With PET-OMat-S (machine-learned potential), we obtain for ScHgC₂ [P4/nmm] a lowest zone-center optical phonon frequency (negative if imaginary) of -71.34 1/cm. With SevenNet-0 (machine-learned potential), we obtain for Ru₆BSi₂ [P6̄2m] a lowest zone-center optical phonon frequency (negative if imaginary) of 31.29 1/cm. Calculations on ordered PbS₀.₅Se₀.₅ [R3̄m] (pressure: 0.5 GPa) with PBEsol yield a lowest zone-center optical phonon frequency (negative if imaginary) of 55.34 1/cm. Calculations on SiGe [Pmma] (-3% biaxial strain in the (010) plane) with PET-OMAD-S (machine-learned potential) yield a lowest zone-center optical phonon frequency (negative if imaginary) of 87.45 1/cm. With PET-OMAD-S (machine-learned potential), we obtain for Hf₂ZrNb₂N₅ [R3m] a lowest zone-center optical phonon frequency (negative if imaginary) of 85.38 1/cm. With PBEsol, we obtain for ordered Sn₀.₅Si₀.₅C [P4̄m2] (under biaxial strain of +0.5% in the (100) plane) a lowest zone-center optical phonon frequency (negative if imaginary) of 229.5 1/cm, an average ε∞ of 8.552 and a polarization-averaged long-wavelength refractive index of 2.924. Calculations on GeSi3 [R3m] with GFN1-xTB (tight binding) yield a lowest zone-center optical phonon frequency (negative if imaginary) of 79.10 1/cm. Calculations on YLuH₆O₆ [P6̄] with PBEsol yield a lowest zone-center optical phonon frequency (negative if imaginary) of -136.3 1/cm, an average ε∞ of 3.480, a polarization-averaged long-wavelength refractive index of 1.866 and an optical anisotropy Δn (ne − no) of 0.072. Calculations on Hf2Zr2CN3 [Imm2] with PET-OMAD-S (machine-learned potential) yield a lowest zone-center optical phonon frequency (negative if imaginary) of 146.6 1/cm. With PET-OMAD-S (machine-learned potential), we obtain for TeSe₃ [P4/mmm] (+1.6% strain along the [001] axis, no transverse cell relaxation) a lowest zone-center optical phonon frequency (negative if imaginary) of 60.69 1/cm. Calculations on tetragonal GeO₂ (+3.38% shear, axes [110] and [001]) with PBEsol yield a lowest zone-center optical phonon frequency (negative if imaginary) of 148.2 1/cm. Calculations on ordered Sn₀.₂₅Ge₀.₇₅ [P3̄m1] with PET-OMAD-S (machine-learned potential) yield a lowest zone-center optical phonon frequency (negative if imaginary) of 28.03 1/cm. Calculations on Rb₂PdC₂ [P3̄m1] (under biaxial strain of +1.5% in the (0001) plane) with AM05 yield a lowest zone-center optical phonon frequency (negative if imaginary) of 33.70 1/cm, an average ε∞ of 5.289 and a polarization-averaged long-wavelength refractive index of 2.300. With MACE-MPA-0+D3(BJ) (machine-learned potential), we obtain for CaSO4 [F-43m] (+0.5% uniaxial strain along [001]) a lowest zone-center optical phonon frequency (negative if imaginary) of -66.59 1/cm. Calculations on PbSnSSe [Pmm2] with LDA (remark: doubtful) yield a lowest zone-center optical phonon frequency (negative if imaginary) of -100.4 1/cm. With PET-OMat-S (machine-learned potential), we obtain for Ag2CuSn [P3m1] a lowest zone-center optical phonon frequency (negative if imaginary) of 44.79 1/cm.